| Formula | Space group | Functional | Long-wavelength index of refraction | Electronic dielectric constant | Optical constant n at 589 nm | Birefringence in the long-wavelength limit | Δn(589 nm) | Vd |
|---|---|---|---|---|---|---|---|---|
| Li₂NpO₆Pb | R3 | r2SCAN shifted to the HSE06 gap | 2.17 | 4.69 | 2.24 | 0.010 | 0.010 | 21 |